Calculated properties

cobalt gallium germanide (Co<sub>2</sub>Ga<sub>2</sub>Ge) (space group P-3m1), (10-10) face, 6.8 Å film; WC; work function φ: 4.57 eV
LaTa2Fe3 (space group P4/mmm); PBEsol; mean density of states in a window of roughly ±0.2 eV centred on E<sub>F</sub>: 0.805 states/eV per atom; G<sub>VRH</sub>: 61.56 GPa; modulus of elasticity (Hill average): 164.4 GPa; stiffness matrix element C11: 311.9 GPa; stiffness matrix element C12: 111.6 GPa; stiffness matrix element C13: 87.62 GPa
H<sub>2</sub>Cd<sub>2</sub>O<sub>3</sub> (space group P-3m1), two-dimensional (2D) nanosheet, 2 layers; GW (G0W0 from PBE); calculated smallest direct gap: 2.190 eV
Zr<sub>2</sub>Sn<sub>3</sub>S<sub>5</sub>Se<sub>5</sub> (space group P3m1), As on the Se site (site 5 of 5), 1 in 15; r2SCAN+D3(BJ) (remark: doubtful); substitution energy E<sub>sub</sub>: 2.43 eV
molybdenum sulfide (Mo<sub>3</sub>S<sub>4</sub>) (space group R-3), Sb on the Mo site, 1 in 12; r2SCAN-L (remark: doubtful: it includes the strain energy of another functional's geometry); substitution energy E<sub>sub</sub>: 3.52 eV
rubidium lithium zinc oxide (RbLiZnO<sub>2</sub>) (space group I-4m2), (100) face, 5.2 Å film; HSE06; surface formation energy: 0.82 J m⁻²
Sr2Pd4CuSn3 (space group P-4m2), Pt substituting for Pd (site 1 of 3), 1 in 16; r2SCAN; mean density of states in a window of roughly ±0.4 eV centred on E<sub>F</sub>: 0.489 states/eV per atom
MgTaRu<sub>2</sub> intermetallic (space group Fm-3m), (110) face, 8.8 Å film; PBEsol; surface formation energy: 2.46 J m⁻²
MgZn2-type TiZn<sub>2</sub>, (10-10) face, 8.6 Å film; r2SCAN; net magnetization: 0.47 Bohr magnetons per atom
Co<sub>2</sub>NiAl<sub>3</sub> intermetallic (space group P3m1); PET-OMat-S (machine-learned potential); G<sub>VRH</sub>: 50.80 GPa; modulus of elasticity (Hill average): 134.2 GPa; stiffness matrix element C11: 188.3 GPa; stiffness matrix element C12: 93.27 GPa; stiffness matrix element C13: 73.58 GPa; stiffness matrix element C33: 274.5 GPa
Mg<sub>2</sub>Au<sub>3</sub>Bi intermetallic (space group P4/mmm); r2SCAN; mean density of states in a window of roughly ±0.2 eV centred on E<sub>F</sub>: 0.344 states/eV per atom
HfNb<sub>7</sub>C<sub>6</sub>Si<sub>2</sub> (space group P3m1), P on the C site (site 2 of 6), 16.7% P; PBEsol; mean density of states in a window of roughly ±0.4 eV centred on E<sub>F</sub>: 0.427 states/eV per atom
orthorhombic lead zirconate, Hf on the Zr site, 1 in 8; r2SCAN (remark: doubtful: two programs disagree under PBEsol); substitution energy E<sub>sub</sub>: -0.23 eV
cesium zinc arsenide (CsZnAs) (space group C2/m), (010) face, 8.3 Å film; HSE12s; IP: 2.83 eV
Cd<sub>4</sub>MnS<sub>4</sub>Se (space group I-4), (100) face, 4.6 Å film; HSE06; calculated band-gap energy: 2.13 eV
silicon (space group P222<sub>1</sub>), neutral lattice vacancy (site 3 of 7), 72-atom cell; HISS (remark: doubtful); calculated largest energy gap near the Fermi level: 0.646 eV; calculated HOMO-LUMO energy gap ΔE<sub>HL</sub>: 0.646 eV; vs experiment: undoped Si (phase not stated): band gap = 1.12 eV (298 K, indirect, bulk)
foordite (tin niobate), Ta on the Nb site, 1 in 8; OFR2; calculated largest energy gap near the Fermi level: 1.948 eV; calculated HOMO-LUMO energy gap ΔE<sub>HL</sub>: 1.948 eV; vs experiment: undoped SnNb2O6 (C2/c): optical gap = 2.3 eV (powder, diffuse reflectance)
Ga2Al2AsSb3 (space group Pm), Ge substituting for Ga (site 4 of 4), 1 in 8; HSE06 (remark: doubtful: it includes the strain energy of another functional's geometry); substitution energy E<sub>sub</sub>: 1.46 eV
Rb2CoS2 (space group Ibam), P substituting for S, 12.5% P; r2SCAN (remark: not the ground state); mean density of states in a window of roughly ±0.4 eV centred on E<sub>F</sub>: 0.144 states/eV per atom; spin polarization P close to the Fermi level: -36.30 %; total spin moment m<sub>s</sub> of the cell: 13 μB; maximum spin magnetic moment on a single atom: 2.495 μB
barium scandium bismuth oxide (Ba<sub>3</sub>Sc<sub>2</sub>BiO<sub>9</sub>) (space group P-3m1), Sr on the Ba site (site 2 of 2), 1 in 6; r2SCAN+SOC (remark: doubtful: it includes the strain energy of another functional's geometry); substitution energy E<sub>sub</sub>: 0.26 eV
hafnium zirconium titanium oxide (HfZr<sub>2</sub>TiO<sub>8</sub>) (space group Imm2), (010) face, 10.1 Å film; r2SCAN (remark: doubtful: a label or description may not fit the structure that was computed); EA: 4.84 eV
Ta<sub>2</sub>MoMn intermetallic (space group P4/mmm), (110) face, 8.8 Å film; PBEsol; surface formation energy: 2.96 J m⁻²
Nb<sub>3</sub>Ru intermetallic (space group P4/mmm), neutral Ru vacancy, 32-atom cell, Ru-rich; r2SCAN; energy of formation: 3.60 eV
Au<sub>3</sub>Ag<sub>3</sub>Al<sub>2</sub> intermetallic (space group P-62m); PET-OMat-S (machine-learned potential); bulk modulus: 108 GPa